Q: What does rev-vdW-DF2 give for SiFN(CH3)2 on Ni/Si-terminated NiSi(111) (remark: this method missed its lab check; the surface itself rearranges)?
A: The formation energy referenced to gas-phase CH4, NH3, SiH4, HF and H2 is -1.22 eV.

Q: What does r2SCAN+rVV10//rev-vdW-DF2 give for CH3N(CH2)CH2CH2N(CH3)CH3 on Co/Si-terminated CoSi(100) (remark: the same calculation in rev-vdW-DF2 missed its lab check; the slab's lower magnetic state isn't used)?
A: The formation energy relative to CH4(g), NH3(g) and H2(g) is 4.72 eV.